Simulation summary

K-doped Cu at 600 K by DFT (r2SCAN) → Gibbs free energy of grain boundary segregation -1.81 eV, E_seg at the most stable site -1.99 eV, excess volume per solute atom 16.7 Å3
Pm-3m LaMg(100) on I4/mmm Sr3Ti2O7(001) by r²SCAN+rVV10 with HSE06 band edges (remark: this method failed a lab check: a barrier's change between two metals on one substrate) → n-type Schottky barrier 0.0362 eV, p-type Schottky barrier 3.42 eV
Pbcn W2C(111) on Immm RbO(011) by r²SCAN+rVV10 with HSE06 band edges (remark: this method failed a lab check: a barrier's change between two metals on one substrate) → n-type Schottky barrier 2.61 eV, p-type Schottky barrier 0.893 eV
In₂AlN₃ (space group Cmc2₁, no. 36) by hybrid DFT (HSE06) → calculated minimum direct band gap 2.10 eV, calculated band gap with SOC 2.10 eV
P63/mmc Ti2AlC(0001) on F-43m AlAs(111)A by r²SCAN+rVV10 with HSE06 band edges (remark: this method failed a lab check: a barrier's change between two metals on one substrate) → n-type Schottky barrier 0.592 eV, p-type Schottky barrier 1.39 eV
titanium nitride (001) coating on indium oxide (110) (bixbyite type) by r²SCAN+rVV10 → equilibrium interface separation deq 1.91 Å
boron arsenide (110) deposited on cadmium telluride (110) by r²SCAN+rVV10 → work of separation (WoS) 0.595 J/m^2, minimum interfacial distance 2.40 Å, interface dipole (ID) 0.775 eV
zinc oxide (10-10)/calcium sulfate (001) stack by r²SCAN+rVV10 with HSE06 band edges → valence-band offset (film minus the substrate) 1.66 eV, conduction-band offset (film minus the substrate) -4.04 eV
Pmc21 AlGaN2(010) [wurtzite (10-10)] on Pnma SrIn2O4(001) by r²SCAN+rVV10 → work of separation (WoS) 1.79 J/m^2, minimum interfacial distance 1.88 Å, interface dipole (ID) 0.930 eV
NdCd (100) deposited on zinc oxide (11-20) by r²SCAN+rVV10 with HSE06 band edges (remark: this method failed a lab check: a barrier's change between two metals on one substrate; 4f levels left out) → n-type Schottky barrier 0.0489 eV, p-type Schottky barrier 2.47 eV
Fm-3m Ag(100) on P4/nmm BiOCl(001) by r²SCAN+rVV10 with HSE06 band edges (remark: this method failed a lab check: a barrier's change between two metals on one substrate) → n-type Schottky barrier -0.320 eV, p-type Schottky barrier 3.68 eV
Sc(0001) on NaF(110) (rock salt structure) by r²SCAN+rVV10 → equilibrium interface separation deq 2.32 Å
V(110) on TiO2(110) (brookite structure) by r²SCAN+rVV10 → equilibrium interface separation deq 1.09 Å
Fm-3m Au(111) on Fm-3m MnSe(100) by r²SCAN+rVV10 (remark: this method failed a lab check: work of separation) → work of separation (WoS) 1.01 J/m^2
sodium (110) deposited on niobium-germanium (110) by r²SCAN+rVV10 → work of separation (WoS) 1.26 J/m^2, minimum interfacial distance 2.85 Å, contact potential difference V_CPD -1.84 eV
amorphous Ti0.7La0.3O1.85 on GaN by r²SCAN with hybrid band edges (remark: a learned potential made the glass) → valence-band offset (semiconductor minus the insulator) 0.799 eV